Computed values

We ran hybrid DFT (HSE06) on the (010) surface of Ge2Sc2SeTe4 (Cm) (11.5 Å film) and found that its E_vac − E_CBM is 3.55 eV.
When a 2D sheet of Ge₂CO₂ (I4̄m2) (1-layer slab) is calculated with PBE+D3, the E_vac − E_CBM is 5.94 eV.
We ran DFT-PBEsol on the (0001) surface of lonsdaleite silicon (9.5-Å-thick slab passivated with hydrogen) and found that its E_vac − E_CBM is 3.58 eV.
When the (001) surface of thenardite-type silver sulfate (6.1 Å thick) is calculated with DFT (LDA), the E_vac − E_CBM is 5.08 eV.
We ran DFT-PBEsol on the (112̄0) surface of InGa₂AlSb₄ (R3m) (11.0 Å thick) and found that its E_vac − E_CBM is 4.13 eV.
When a 2D sheet of hafnium nitride chloride (Pmmn) (thickness of 2 layers) is calculated with PBE0@PBE, the E_vac − E_CBM is 3.17 eV.
When the (001) surface of KSbS₂ (C2/c) (11.9 Å thick) is calculated with DFT-PBE, the E_vac − E_CBM is 3.31 eV.
When a 2D sheet of 3R-molybdenum disulfide (thickness of 3 layers) is calculated with DFT (LDA) (remark: doubtful), the E_vac − E_CBM is 4.45 eV. Experimentally, MoS2 (P63/mmc) has an electron affinity of 4 eV.
We ran DFT (LDA) on the (112̄0) surface of Ga₂AlSbAs₂ (P3m1) (8.3 Å thick) and found that its E_vac − E_CBM is 4.17 eV.
When the (11-20) surface of hexagonal-diamond Ge (P63/mmc) (10.0 Å film, hydrogen-capped) is calculated with PW91, the E_vac − E_CBM is 3.60 eV.
When the (112̄0) surface of Pb₅SSe₂Te₂ (R3m) (4.4 Å thick) is calculated with PBE0, the E_vac − E_CBM is 2.80 eV.
When the (010) surface of monoclinic KO3Cl (P21/m) (8.4 Å film) is calculated with DFT-PBEsol, the E_vac − E_CBM is 1.60 eV.
When a 2D sheet of Sb₄Se₃Te₃ is calculated with DFT (LDA) (remark: doubtful), the E_vac − E_CBM is 4.69 eV.
When a 2D sheet of GeCrTe₃ (R3̄) (thickness of 2 layers) is calculated with DFT (r2SCAN), the E_vac − E_CBM is 4.56 eV.
When the (110) surface of zinc telluride (8.6 Å thick) is calculated with DFT-PBE, the E_vac − E_CBM is 3.17 eV. As measured, ZnTe (cubic, F-43m) has an electron affinity of 3.5 eV.
We ran DFT (LDA) on the (0001) surface of α-rhodium(III) oxide (9.2 Å thick) and found that its E_vac − E_CBM is 4.94 eV.